{"formula": "Tb5Ge3C", "sg": "P63/mcm", "xc": "DFT-r2SCAN", "V/N [Å3/atom]": 22.8}
{"formula": "Zr7O11N2", "sg": "P1", "xc": "r²SCAN+rVV10", "V/N [Å3/atom]": 11.7}
{"formula": "RbCuHfTe3", "sg": "Cmcm", "xc": "r²SCAN+rVV10", "V/N [Å3/atom]": 30.1}
{"formula": "Ag2PbHgTe2Se2", "sg": "C2", "xc": "HSE06+D3", "V/N [Å3/atom]": 29.9}